Computed values

| Crystal | Symmetry | Theory | Result |
|---|---|---|---|
| B1 N2 Sc1 | R-3m, rhombohedral | rev-vdW-DF2 | density of states within about 0.2 eV of the Fermi energy 0.015 states/eV per atom |
| LiAg2Ge | Fm-3m | DFT-PBE | density of states within about 0.2 eV of the Fermi energy 0.254 states/eV per atom; Fermi velocity averaged over the Fermi surface 9.869 10⁵ m/s |